aqueous conversion of [Mg(C3H2O4)(OH)(H2O)3]⁻ (octahedral, singlet, ligand bound by 2 carboxyl O) to [Mg(C3H2O4)(OH)(H2O)4]⁻ (octahedral, singlet, ligand bound by 1 carboxyl O), balanced by liquid water; ligand, in any protonation state: malonate | ωB97M-V/SMD//B3LYP-D4 with no outer waters (remark: not checked against measurements) | standard Gibbs energy difference (products − reactants) at 25 °C: 17.3 kJ mol⁻¹
the aqueous conversion of [Y(SO4)2(H2O)7]⁻ (capped square antiprismatic, singlet, ligand bound by 2 sulfuryl O) to [Y(SO4)2(H2O)6]⁻ (dodecahedral, singlet, ligand bound by 2 sulfuryl O), balanced by liquid water; ligand, in any protonation state: sulfate | LC-ωPBE-D3(BJ)/SMD//B3LYP-D4 with no outer waters (remark: not checked against measurements) | standard Gibbs energy difference (products − reactants) at 25 °C: -8.0 kJ mol⁻¹
aqueous conversion of [Ti(C6H6O7)(OH)(H2O)2]⁺ (distorted octahedral, singlet, ligand bound by 1 alcohol O and 2 carboxyl O, protonated at carboxyl O ×2) to [Ti(C6H7O7)(OH)2(H2O)2]⁺ (octahedral, singlet, ligand bound by 1 alcohol OH and 1 carboxyl O, protonated at carboxyl O ×2 and coordinated alcohol O), balanced by liquid water; ligand, in any protonation state: citrate | r2SCAN-D4/SMD//B3LYP-D4 with no outer waters (remark: not checked against measurements) | standard Gibbs energy difference (products − reactants) at 25 °C: 16.5 kJ mol⁻¹
aqueous conversion of [AsO(C2H3O2)2(OH)2]⁻ (trigonal bipyramidal, singlet, ligand bound by 2 carboxyl O) to [As(C2H3O2)2(OH)4]⁻ (octahedral, singlet, ligand bound by 2 carboxyl O), balanced by liquid water; ligand, in any protonation state: acetate | ωB97M-V/SMD//B3LYP-D4 with no outer waters (remark: not checked against measurements) | standard Gibbs energy difference (products − reactants) at 25 °C: 1.7 kJ mol⁻¹
aqueous conversion of [Zn(C6H18N4)(H2O)2]²⁺ (distorted octahedral, singlet, ligand bound by 4 amine N) to [Zn(C6H18N4)]²⁺ (tetrahedral, singlet, ligand bound by 4 amine N), balanced by liquid water; ligand, in any protonation state: triethylenetetramine | r2SCAN-D4/SMD//B3LYP-D4 with no outer waters (remark: not checked against measurements) | standard Gibbs energy difference (products − reactants) at 25 °C: 3.8 kJ mol⁻¹
aqueous conversion of [TeO2(H3SiO4)(OH)3]²⁻ (octahedral, singlet, ligand bound by 1 O, protonated at O ×3) to [TeO(H2SiO4)(OH)4]²⁻ (octahedral, singlet, ligand bound by 1 O, protonated at O ×2), balanced by liquid water; ligand, in any protonation state: silicate | r2SCAN-D4/SMD//B3LYP-D4 with no outer waters (remark: not checked against measurements) | standard Gibbs energy difference (products − reactants) at 25 °C: 6.3 kJ mol⁻¹
aqueous conversion of [Bi(C6H4O7)(H2O)3]⁻ (pentagonal pyramidal, singlet, ligand bound by 1 alcohol O and 2 carboxyl O) to [Bi(C6H4O7)(H2O)4]⁻ (pentagonal bipyramidal, singlet, ligand bound by 1 alcohol O and 2 carboxyl O), balanced by liquid water; ligand, in any protonation state: citrate | ωB97M-V/SMD//B3LYP-D4 with 12 explicit outer waters and a learned potential's vibrations (remark: not checked against measurements; unsure by about 10 kJ/mol) | standard Gibbs energy difference (products − reactants) at 25 °C: 10.0 kJ mol⁻¹
aqueous conversion of [Cu(NH3)(H2O)5]³⁺ (octahedral, triplet) to [Cu(NH3)(H2O)5]³⁺ (octahedral, singlet) | LC-ωPBE-D3(BJ)/SMD//B3LYP-D4 with no outer waters (remark: not checked against measurements) | standard Gibbs energy difference (products − reactants) at 25 °C: 47.7 kJ mol⁻¹
aqueous conversion of [Ce(C6H4O2)2(OH)(H2O)]²⁻ (roughly trigonal prismatic, doublet, ligand bound by 4 phenolic O) to [Ce(C6H4O2)2(OH)(H2O)2]²⁻ (octahedral, doublet, ligand bound by 3 phenolic O), balanced by liquid water; ligand, in any protonation state: catecholate | PBE0-D3(BJ)/SMD//B3LYP-D4 with no outer waters (remark: not checked against measurements) | standard Gibbs energy difference (products − reactants) at 25 °C: 13.5 kJ mol⁻¹
the aqueous conversion of [Fe(C3H4N2)2(OH)(H2O)3]²⁺ (octahedral, sextet, ligand bound by 2 ring N, protonated at ring N ×2) to [Fe(C3H4N2)2(OH)(H2O)2]²⁺ (trigonal bipyramidal, sextet, ligand bound by 2 ring N, protonated at ring N ×2), balanced by liquid water; ligand, in any protonation state: imidazole | LC-ωPBE-D3(BJ)/SMD//B3LYP-D4 with no outer waters (remark: not checked against measurements) | standard Gibbs energy difference (products − reactants) at 25 °C: 9.8 kJ mol⁻¹
aqueous conversion of [Pb(CH2N5)2(H2O)3] (roughly square pyramidal, singlet, ligand bound by 2 ring N) to [Pb(CH2N5)(CH3N5)(OH)] (trigonal pyramidal, singlet, ligand bound by 2 ring N, protonated at ring N), balanced by liquid water; ligand, in any protonation state: 5-aminotetrazolate | LC-ωPBE-D3(BJ)/SMD//B3LYP-D4 with no outer waters (remark: not checked against measurements) | standard Gibbs energy difference (products − reactants) at 25 °C: -15.5 kJ mol⁻¹
aqueous conversion of [Hf(C6H6NO6)(OH)(H2O)3] (dodecahedral, singlet, ligand bound by 1 amine N and 3 carboxyl O) to [Hf(C6H6NO6)(OH)(H2O)] (octahedral, singlet, ligand bound by 1 amine N and 3 carboxyl O), balanced by liquid water; ligand, in any protonation state: nitrilotriacetate | PBE0-D3(BJ)/SMD//B3LYP-D4 with no outer waters (remark: not checked against measurements) | standard Gibbs energy difference (products − reactants) at 25 °C: 5.9 kJ mol⁻¹
aqueous conversion of [Hf(C2O4)2(OH)(H2O)2]⁻ (pentagonal bipyramidal, singlet, ligand bound by 4 carboxyl O) to [Hf(C2O4)2(OH)(H2O)3]⁻ (dodecahedral, singlet, ligand bound by 4 carboxyl O), balanced by liquid water; ligand, in any protonation state: oxalate | r2SCAN-D4/SMD//B3LYP-D4 with no outer waters (remark: not checked against measurements) | standard Gibbs energy difference (products − reactants) at 25 °C: 22.0 kJ mol⁻¹
aqueous conversion of [Zn(C2H3O2)3(H2O)3]⁻ (octahedral, singlet, ligand bound by 3 carboxyl O) to [Zn(C2H3O2)3]⁻ (octahedral, singlet, ligand bound by 6 carboxyl O), balanced by liquid water; ligand, in any protonation state: acetate | ωB97M-V/SMD//B3LYP-D4 with no outer waters (remark: not checked against measurements) | standard Gibbs energy difference (products − reactants) at 25 °C: -18.0 kJ mol⁻¹
the aqueous conversion of [Fe(C6H6NO6)(H2O)2] (distorted octahedral, sextet, ligand bound by 1 amine N and 3 carboxyl O) to [Fe(C6H6NO6)(H2O)] (trigonal bipyramidal, sextet, ligand bound by 1 amine N and 3 carboxyl O), balanced by liquid water; ligand, in any protonation state: nitrilotriacetate | ωB97M-V/SMD//B3LYP-D4 with no outer waters (remark: not checked against measurements) | standard Gibbs energy difference (products − reactants) at 25 °C: 15.9 kJ mol⁻¹
aqueous conversion of [Pt(CH3N5)(OH)4(H2O)] (octahedral, singlet, ligand bound by 1 ring N, protonated at ring N) to [Pt(CH2N5)(OH)3(H2O)2] (octahedral, singlet, ligand bound by 1 ring N), balanced by liquid water; ligand, in any protonation state: 5-aminotetrazolate | ωB97M-V/SMD//B3LYP-D4 with 12 explicit outer waters and a learned potential's vibrations (remark: not checked against measurements; unsure by about 10 kJ/mol) | standard Gibbs energy difference (products − reactants) at 25 °C: 17.0 kJ mol⁻¹
aqueous conversion of [Ru(C2O4)(OH)(H2O)3]⁻ (octahedral, singlet, ligand bound by 2 carboxyl O) to [Ru(C2O4)(OH)(H2O)4]⁻ (octahedral, singlet, ligand bound by 1 carboxyl O), balanced by liquid water; ligand, in any protonation state: oxalate | ωB97M-V/SMD//B3LYP-D4 with no outer waters (remark: not checked against measurements) | standard Gibbs energy difference (products − reactants) at 25 °C: 28.8 kJ mol⁻¹
the aqueous conversion of [La(C2H7O7P2)(H2O)7]²⁺ (capped square antiprismatic, singlet, ligand bound by 2 phosphoryl O, protonated at alcohol O and phosphoryl O ×3) to [La(C2H7O7P2)(H2O)8]²⁺ (capped square antiprismatic, singlet, ligand bound by 1 phosphoryl O, protonated at alcohol O and phosphoryl O ×3), balanced by liquid water; ligand, in any protonation state: 1-hydroxyethane-1,1-diphosphonate | LC-ωPBE-D3(BJ)/SMD//B3LYP-D4 with no outer waters (remark: not checked against measurements) | standard Gibbs energy difference (products − reactants) at 25 °C: 22.8 kJ mol⁻¹
aqueous conversion of [Hg(C3H3O4)(H2O)4]⁺ (distorted trigonal bipyramidal, singlet, ligand bound by 1 carboxyl O, protonated at carboxyl O) to [Hg(C3H3O4)(H2O)3]⁺ (tetrahedral, singlet, ligand bound by 1 carboxyl O, protonated at carboxyl O), balanced by liquid water; ligand, in any protonation state: malonate | PBE0-D3(BJ)/SMD//B3LYP-D4 with no outer waters (remark: not checked against measurements) | standard Gibbs energy difference (products − reactants) at 25 °C: -0.4 kJ mol⁻¹
aqueous conversion of [Ce(H3SiO4)2(OH)(H2O)4] (distorted capped trigonal prismatic, doublet, ligand bound by 2 O, protonated at O ×6) to [Ce(H2SiO4)(H3SiO4)(H2O)6] (dodecahedral, doublet, ligand bound by 2 O, protonated at O ×5), balanced by liquid water; ligand, in any protonation state: silicate | ωB97M-V/SMD//B3LYP-D4 with no outer waters (remark: not checked against measurements) | standard Gibbs energy difference (products − reactants) at 25 °C: 13.2 kJ mol⁻¹
aqueous conversion of [Bi(SO4)(OH)(H2O)6] (square antiprismatic, singlet, ligand bound by 1 sulfuryl O) to [Bi(SO4)(OH)(H2O)5] (pentagonal bipyramidal, singlet, ligand bound by 1 sulfuryl O), balanced by liquid water; ligand, in any protonation state: sulfate | ωB97M-V/SMD//B3LYP-D4 with 12 explicit outer waters and a learned potential's vibrations (remark: not checked against measurements; unsure by about 10 kJ/mol) | standard Gibbs energy difference (products − reactants) at 25 °C: 4.0 kJ mol⁻¹
the aqueous conversion of [Co(C6H4O7)(H2O)3]⁻ (octahedral, singlet, ligand bound by 1 alcohol O and 2 carboxyl O) to [Co(C6H5O7)(OH)(H2O)2]⁻ (octahedral, quintet, ligand bound by 1 alcohol O and 2 carboxyl O, protonated at carboxyl O), balanced by liquid water; ligand, in any protonation state: citrate | r2SCAN-D4/SMD//B3LYP-D4 with no outer waters (remark: not checked against measurements) | standard Gibbs energy difference (products − reactants) at 25 °C: 25.3 kJ mol⁻¹
aqueous conversion of [Ca(C3H3O4)(H2O)6]⁺ (dodecahedral, singlet, ligand bound by 2 carboxyl O, protonated at carboxyl O) to [Ca(C3H3O4)(H2O)5]⁺ (pentagonal bipyramidal, singlet, ligand bound by 2 carboxyl O, protonated at carboxyl O), balanced by liquid water; ligand, in any protonation state: malonate | r2SCAN-D4/SMD//B3LYP-D4 with no outer waters (remark: not checked against measurements) | standard Gibbs energy difference (products − reactants) at 25 °C: 13.4 kJ mol⁻¹
the aqueous conversion of [Cr(C2H4NO2)2(H2O)2]⁺ (octahedral, quartet, ligand bound by 2 amine N and 2 carboxyl O) to [Cr(C2H4NO2)(C2H5NO2)(OH)(H2O)2]⁺ (octahedral, quartet, ligand bound by 1 amine N and 2 carboxyl O, protonated at amine N), balanced by liquid water; ligand, in any protonation state: glycinate | LC-ωPBE-D3(BJ)/SMD//B3LYP-D4 with no outer waters (remark: not checked against measurements) | standard Gibbs energy difference (products − reactants) at 25 °C: 33.4 kJ mol⁻¹
aqueous conversion of [Mg(C6H5O7)(OH)(H2O)2]²⁻ (octahedral, singlet, ligand bound by 1 alcohol OH and 2 carboxyl O, protonated at coordinated alcohol O) to [Mg(C6H5O7)(OH)(H2O)3]²⁻ (octahedral, singlet, ligand bound by 1 alcohol OH and 1 carboxyl O, protonated at coordinated alcohol O), balanced by liquid water; ligand, in any protonation state: citrate | PBE0-D3(BJ)/SMD//B3LYP-D4 with no outer waters (remark: not checked against measurements) | standard Gibbs energy difference (products − reactants) at 25 °C: 22.2 kJ mol⁻¹
aqueous conversion of [Cd(C6H5O7)(OH)(H2O)]²⁻ (roughly trigonal bipyramidal, singlet, ligand bound by 1 alcohol OH and 2 carboxyl O, protonated at coordinated alcohol O) to [Cd(C6H5O7)(OH)]²⁻ (tetrahedral, singlet, ligand bound by 1 alcohol OH and 2 carboxyl O, protonated at coordinated alcohol O), balanced by liquid water; ligand, in any protonation state: citrate | ωB97M-V/SMD//B3LYP-D4 with no outer waters (remark: not checked against measurements) | standard Gibbs energy difference (products − reactants) at 25 °C: -0.9 kJ mol⁻¹
aqueous conversion of [Mo(C2H4NO2)(H2O)4]²⁺ (octahedral, quartet, ligand bound by 1 amine N and 1 carboxyl O) to [Mo(C2H5NO2)(OH)(H2O)4]²⁺ (octahedral, quartet, ligand bound by 1 carboxyl O, protonated at amine N), balanced by liquid water; ligand, in any protonation state: glycinate | ωB97M-V/SMD//B3LYP-D4 with no outer waters (remark: not checked against measurements) | standard Gibbs energy difference (products − reactants) at 25 °C: 15.1 kJ mol⁻¹